formula; symmetry; case; functional; remark; magnetization M [μB/atom]
trigonal Mn₂GeI₆; P3̄1m; ultrathin sheet, 2 layers; SCAN+rVV10; not the ground state; 1.11
monoclinic NaMn₃O₆(100) surface; C2/m; 9.4 Å film; r2SCAN; -; 0.97
WV2IrO8; Imm2; (010) surface, 9.9 Å film; PBEsol; -; 0.19
hexagonal Sc₃MnAl₃Si₂(101̄0) surface; P6̄2m; 22.8 Å film; HSE06; not the ground state; 0.31